DFT results

Task: estimate the hybrid DFT (HSE06) result for LaGaAl3 (Fmm2, orthorhombic).
Answer: volume 20.7 Å³/atom

Task: estimate the DFT (LDA) result for Cs3Tl2InO6 (C2/m).
Answer: volume 17.3 Å³/atom

Task: estimate the DFT (PBEsol) result for MgIn3 (I4/mmm, tetragonal).
Answer: volume 24.0 Å³/atom

Task: estimate the PET-OMat-S (machine-learned potential) result for In5AlAs6 (P-4m2, tetragonal).
Answer: volume 28.5 Å³/atom